- amorphous InGaZnO4 of low density (5.24 g/cm³), O atom (bonded to 2 In and 1 Ga; 3.54 Å from the defect) at an O vacancy holding two H (charge +2; as one H on metal and a hydroxyl; the missing O was bonded to 2 Ga and 2 Zn; nearest metals Ga at 1.8 Å, Ga at 1.9 Å, Zn at 2.6 Å, Zn at 3.4 Å and Zn at 3.6 Å): LAK on r2SCAN geometries (remark: such values missed their lab check; a learned potential made the glass; includes a lasting rearrangement of the glass) ¹⁷O quadrupolar coupling constant C_Q 5.16 MHz